Compound	Space group	System	Method	Result	measured
hexagonal close-packed elemental ruthenium	-	-	DFT (PBEsol)	calculated density 12.60 g/cc; average nearest-neighbor distance ⟨dNN⟩ 2.633 Å; length of lattice vector a 2.689 Å; lattice parameter c 4.252 Å; average of the 12 shortest interatomic distances from the Ru site 2.661 Å	density 12.2 g/cm³ (hcp, 293 K), a = 2.704, c = 4.281 Å (293 K)
Pt5SbSi	P4/mmm	-	DFT-LDA	calculated density 16.98 g/cc; average nearest-neighbor distance ⟨dNN⟩ 2.533 Å; length of lattice vector a 3.930 Å; lattice parameter c 7.128 Å; average of the 12 shortest interatomic distances from the Sb site 2.856 Å	-
CdGa2Pb2	Cmmm	-	r2SCAN+D3(BJ)	calculated density 8.763 g/cc; average nearest-neighbor distance ⟨dNN⟩ 2.876 Å; length of lattice vector a 3.258 Å; unit-cell parameter b 25.31 Å; lattice parameter c 3.062 Å; average of the 8 shortest interatomic distances from the Pb site 3.201 Å	-
C (carbon)	R-3	-	r2SCAN meta-GGA	calculated density 3.546 g/cc; average nearest-neighbor distance ⟨dNN⟩ 1.487 Å; length of lattice vector a 6.348 Å; lattice parameter c 3.868 Å; smallest separation between any carbon atom and another atom 1.473 Å	C (graphite, P63/mmc): density 2300 kg/m³ (293 K)
Zn2Ga2O5	P63/mmc	-	DFT (PBE)	calculated density 5.657 g/cc; average nearest-neighbor distance ⟨dNN⟩ 1.976 Å; length of lattice vector a 3.229 Å; lattice parameter c 22.77 Å; mean first-shell distance ⟨R⟩ for the Ga site 2.023 Å	-
PdFe	R-3m	-	DFT (PBE)	calculated density 9.698 g/cc; average nearest-neighbor distance ⟨dNN⟩ 2.681 Å; length of lattice vector a 2.716 Å; lattice parameter c 13.05 Å; average of the 12 shortest interatomic distances from the Pd site 2.699 Å	-
FePd2Pt	Pmmm	-	DFT (PBEsol)	calculated density 13.67 g/cc; average nearest-neighbor distance ⟨dNN⟩ 2.664 Å; length of lattice vector a 2.702 Å; unit-cell parameter b 3.826 Å; lattice parameter c 5.449 Å; average of the 12 shortest interatomic distances from the Pd site 2.711 Å	-
FeO2 (iron dioxide)	Fd-3m	-	DFT (PBE)	calculated density 4.541 g/cc; average nearest-neighbor distance ⟨dNN⟩ 1.903 Å; length of lattice vector a 8.010 Å; average of the 6 shortest interatomic distances from the Fe site 1.903 Å	-
perovskite-type GdRh3B	-	-3.6% uniaxial deformation along [001]	DFT (PBEsol)	calculated density 11.17 g/cc; average nearest-neighbor distance ⟨dNN⟩ 2.224 Å; shortest center-to-vertex distance in the Rh coordination polyhedron 2.007 Å; distance from rhodium to the furthest atom in its first coordination sphere 2.101 Å; average lateral strain 0.944 %	-
YLaTa2O8	C2	-	DFT (PBE)	calculated density 7.463 g/cc; average nearest-neighbor distance ⟨dNN⟩ 1.987 Å; length of lattice vector a 7.154 Å; unit-cell parameter b 11.31 Å; lattice parameter c 5.146 Å; lattice parameter β (conventional cell) 129.9 °	-
TiN (titanium(III) nitride)	P63/mmc	-	DFT (PBEsol)	calculated density 5.352 g/cc; average nearest-neighbor distance ⟨dNN⟩ 2.119 Å; length of lattice vector a 2.906 Å; lattice parameter c 10.50 Å; average of the 6 shortest interatomic distances from the Ti site 2.130 Å	TiN (cubic, Fm-3m): density 5.4 g/cm³ (293 K)
Pb4Sb2O	I4/mmm	-	DFT (PBEsol)	calculated density 9.365 g/cc; average nearest-neighbor distance ⟨dNN⟩ 2.716 Å; length of lattice vector a 4.870 Å; lattice parameter c 16.27 Å; mean first-shell distance ⟨R⟩ for the Pb site 2.527 Å	-
In2NS	R-3m	-	DFT (PBE)	calculated density 6.588 g/cc; average nearest-neighbor distance ⟨dNN⟩ 2.523 Å; length of lattice vector a 3.624 Å; lattice parameter c 18.33 Å; average of the 6 shortest interatomic distances from the S site 2.750 Å	-
InF3 (indium trifluoride)	Pm-3m	-	DFT (PBE)	calculated density 3.906 g/cc; average nearest-neighbor distance ⟨dNN⟩ 2.090 Å; length of lattice vector a 4.180 Å; average of the 6 shortest interatomic distances from the In site 2.090 Å	InF3 (hexagonal, R-3c): density 4.39 g/cm³ (298 K)
Sr2CuWS6	Fm-3m	-	DFT (PBE)	calculated density 4.709 g/cc; average nearest-neighbor distance ⟨dNN⟩ 2.577 Å; length of lattice vector a 9.537 Å; average of the 2 shortest interatomic distances from the S site 2.384 Å	-
ordered SnS0.5Se1.5	P3m1	-	rev-vdW-DF2	calculated density 5.501 g/cc; average nearest-neighbor distance ⟨dNN⟩ 2.699 Å; length of lattice vector a 3.819 Å; lattice parameter c 12.10 Å; average of the 6 shortest interatomic distances from the Sn site 2.706 Å	-